Computed values

## amorphous Al₂O₃ with 7.2 F/nm², reaction AlH3* → Al vacancy + AlH3(g) at a top Al atom (originally bonded to 2 O and 2 F), cell area 1.11 nm²
HSE06-D3(BJ)//r2SCAN+rVV10 results
remark: not checked against measurements; a state may be metastable; one patch of a glass that a learned potential made; the surface is metastable, as it has a lower form
ΔE_des of the etch product: 2.11 eV

## bare a-HfO₂ slab, reaction Hf(CF3COO)4* + 4 H* (on O) → Hf vacancy holding 4 H + Hf(CF3COO)4(g) at a top Hf atom (originally bonded to 5 O), cell area 1.19 nm²
r2SCAN+rVV10 results
remark: not checked against measurements; a state may be metastable; crowded by its periodic images; one patch of a glass that a learned potential made
ΔE_des of the etch product: 4.45 eV

## β-ZrF4(100), reaction Zr(CH3)4* → Zr vacancy + Zr(CH3)4(g) at a top Zr atom (originally bonded to 6 F), 1.54 nm² cell
r2SCAN+rVV10 results
remark: not checked against measurements
ΔE_des of the etch product: 2.17 eV